MgTi2O2(PO4)2 (P21/c), interstitial H / r2SCAN with HSE06 band edges (remark: further charges may be stable) / number of unpaired spins in charge state +1: 0.00 / number of unpaired spins in charge state 0: 1
cadmium sulfide (CdS) (P63mc), F incorporated on the S sublattice, site 2a at 0 0 0.13, in the growth that favours it most / r2SCAN+rVV10 with HSE06 band edges (remark: further charges may be stable) / formation energy (EF = Eg/2): 0.50 eV
Li4Ca(BO3)2 (Pnnm), La incorporated on the Ca sublattice / r2SCAN with HSE06 band edges (remark: further charges may be stable) / ZPL for capture of a valence-band hole (initial charge state -1): 5.71 eV / Franck-Condon shift dFC for capture of a hole by a center of charge -1: 2.03 eV / avg. phonon energy (h⁺ capture at q = -1): 91 meV / classical energy barrier for hole capture by multiphonon emission at charge -1: 1.67 eV / emission peak energy for radiative hole capture in charge state -1: 3.68 eV / PL band width W(300 K) for hole capture by the -1 state: 1.04 eV
GeAsTe3 (P21/m), (100) surface, ending in Te over As / r2SCAN+rVV10 / E_surf: 0.42 J/m2
LuMn0.75Ni0.25O3 (P21/c), randomly substituted solid solution / r2SCAN+U / average nearest-neighbor distance d(Ni–O): 2.05 Å / average nearest-neighbor distance d(Mn–O): 1.98 Å
Fe2NiGa intermetallic (F-43m), (111) slab, top layer a half layer of Fe, then Ga and, on the other side, top layer a half layer of Fe, then Fe and Ni / r2SCAN / average surface energy: 2.17 J/m2 / isotropic part of the mean tensile surface stress: 1.9 N/m
Ca2Pt2Ga3Sn intermetallic (Cm), (001) slab, top layer a half layer of Ga, then Pt / r2SCAN / work function Φ: 3.71 eV
(110) Mg2Sn2As3P surface (C2), top layer a half layer of As, then Mg, from the bulk band edges / HSE06 / E_vac − E_CBM: 3.33 eV
IrP1.5As1.5 (Im-3), randomly substituted solid solution / HSE06 / computed energy band gap: 0.78 eV
hafnium vanadium oxide (HfV2O7) (Pa-3), antisite vanadium on the Hf sublattice / HSE06 (remark: further charges may be stable) / (+1/0) charge transition level above the VBM: 1.87 eV / (+1/0) charge transition level below the CBM: 2.28 eV / (0/-1) charge transition level above the VBM: 2.76 eV / (0/-1) charge transition level below the CBM: 1.38 eV
2H-NbS2, neutral vacant S site, S-rich / r2SCAN+rVV10 / unrelaxed defect formation energy: 3.25 eV
Cu2Al2Te3Se (C2), Si incorporated on the Al sublattice / HSE06 (remark: further charges may be stable) / (+1/-1) charge transition level above the VBM: 1.29 eV / (+1/-1) charge transition level below the CBM: 0.75 eV
(110) Ca2Si5N8 surface (Cc), top layer SiN (out of SiN2), then N, from the bulk band edges / r2SCAN / ionization potential (IP): 5.49 eV
(0001) 2H-MoS2 surface, top layer S, then Mo / r2SCAN+rVV10 / E_surf: 0.18 J/m2
barium dysprosium oxide (Ba3Dy4O9) (R32), vacant O site / DD-RSH-CAM (remark: further charges may be stable; The perfect crystal gains by a distortion that a defect or a carrier set off in another calculation, so it is probably unstable at 0 K, and these numbers are for the undistorted form; 4f levels left out) / (+2/+1) charge transition level above the VBM: 3.87 eV / (+2/+1) charge transition level below the CBM: 2.15 eV / (+1/0) charge transition level above the VBM: 4.90 eV / (+1/0) charge transition level below the CBM: 1.12 eV
(110) cubic double perovskite Sr2GaSbO6 surface, top layer a half layer of O, then Sr2GaSbO2, from the bulk band edges / HSE06 / ionization potential (IP): 7.86 eV